DFT results

Within RPBE, grain boundary diffusion of Si along the Σ7 (321)[-111] symmetric tilt boundary in fcc Al (remark: the same calculation in r2SCAN missed its lab check) is found to have a segregation energy from the energetically most favorable site in bulk aluminum (negative if exothermic) of -0.28 eV.